First-principles data

[band alignment (HSE06, as a correction to r2SCAN+rVV10)] NaPrO2 in I41/amd, (001) surface, against: Si (remark: 4f levels left out): ΔE_c vs Si (HSE06) = 4.40 eV, energy barrier for hole transfer from silicon calculated with the HSE06 hybrid functional = -0.68 eV, HSE06 limiting injection barrier from Si = -0.68 eV
[band alignment (HSE06, as a correction to r2SCAN)] (10-10) SbSi6N7 surface in P31c, No. 159, against: Si: ΔE_c vs Si (HSE06) = 2.08 eV, energy barrier for hole transfer from silicon calculated with the HSE06 hybrid functional = 0.33 eV, HSE06 limiting injection barrier from Si = 0.33 eV
[band alignment (HSE06, as a correction to r2SCAN+rVV10)] Pb2HfO6 in Pbcn, (010) surface, against: Si: ΔE_c vs Si (HSE06) = -1.74 eV, energy barrier for hole transfer from silicon calculated with the HSE06 hybrid functional = 2.69 eV, HSE06 limiting injection barrier from Si = -1.74 eV
[band alignment (HSE06, as a correction to r2SCAN+rVV10)] Cs4AuI3 in P4/mmm, (110) surface, against: Si: ΔE_c vs Si (HSE06) = 2.74 eV, energy barrier for hole transfer from silicon calculated with the HSE06 hybrid functional = -0.61 eV, HSE06 limiting injection barrier from Si = -0.61 eV
[band alignment (HSE06, as a correction to r2SCAN+rVV10)] Hf2TiSnO8 in P2, (100) surface, against: Si (remark: about 0.3 eV less on a face of like energy): ΔE_c vs Si (HSE06) = 0.40 eV, HSE06 limiting injection barrier from Si = 0.40 eV